Calculated properties

## AlMe3 adsorbed on 4H-SiC(000-1), with one H on each top C atom, coverage 1.02 × 10¹⁴ cm⁻², molecular state
r2SCAN+rVV10 results
minimum nonbonded Al(ads)···H(surf) distance: 2.92 Å

## AlMe3 adsorbed on Co(0001), with a full layer of H in fcc hollows, coverage 1.19 × 10¹⁴ cm⁻², molecular state
r2SCAN+rVV10 results
minimum nonbonded Al(ads)···H(surf) distance: 2.39 Å
largest change in d(Al–C) from the free to the adsorbed molecule: 0.010 Å

## AlCl3 adsorbed on diamond(100)-(2×1), with one H on each dimer atom, coverage 0.99 per nm², intact
r2SCAN+rVV10 results
minimum nonbonded Al(ads)···H(surf) distance: 2.34 Å
largest change in d(Al–Cl) from the free to the adsorbed molecule: 0.012 Å